monoclinic ZnCd2Te3 (space group #9) | DFT-r2SCAN | average volume per atom 32.9 Å³/atom
rhombohedral Al5Mn (01-12) surface (space group #167) | DFT-r2SCAN | surface energy 1.16 J m-2
ZnVO3 (space group C2/c) | r2SCAN+U | formation energy -2.15 eV atom⁻¹
orthorhombic PaSbO5 (space group #64) | DFT-HSE06 | calculated minimum direct energy gap 2.68 eV | calculated band gap including spin-orbit coupling 2.70 eV
tetragonal In3Y7N2 (space group #139) | r2SCAN+rVV10 | bulk modulus 80 GPa
tetragonal NiSr2O3F (space group #107) | DFT-r2SCAN | density 5.44 g cm⁻³ | E_compound − E_competing phases 26 meV per atom | cohesive energy per atom 5.14 eV atom⁻¹ | density of states at the Fermi level 0.20 per eV per atom
cubic ordered In0.25Al0.75P (100) surface (space group #215) | DFT-r2SCAN | surface energy 1.29 J m-2
hexagonal Y2CS (10-10) surface (space group #194) | DFT-r2SCAN | surface energy 1.13 J m-2